{"compound": "MnFe4Sb12", "space_group": "Im-3, no. 204", "method": "r²SCAN", "remark": "the magnetic order is undecided", "magnetic moment [Bohr magnetons per atom]": 0.5}
{"compound": "ordered In0.25Ga0.75S", "space_group": "R3m, no. 160", "system": "spin-paired calculation", "method": "r²SCAN", "calculated energy gap [eV]": 1.9}
{"compound": "Cd2ZnBeTe4", "space_group": "Pc", "system": "interstitial H", "method": "PBEsol", "ΔV on adding one H atom [Å³]": -0.1, "total magnetic moment of the cell with one extra H atom relative to the pristine cell [Bohr magnetons]": 0.00}
{"compound": "Li3Mg5Ti14Si2O32", "space_group": "P1, no. 1", "method": "r2SCAN+U", "mean atomic volume [Å3/atom]": 11}
{"compound": "PtGaSi", "space_group": "R-3m, no. 166", "method": "r²SCAN", "incompressibility [GPa]": 149}
{"compound": "Sr3SiO5", "space_group": "P4/ncc", "method": "r²SCAN", "shear modulus [GPa]": 51, "E [GPa]": 121}
{"compound": "ordered Cd1.5Zn3.5Cl8", "space_group": "P21/m, no. 11", "method": "DD-r2SCANH with spin-orbit coupling", "calculated energy gap [eV]": 3.9}
{"compound": "ScBO", "space_group": "P-3m1", "method": "r²SCAN", "ΔEf [eV per atom]": -2.1}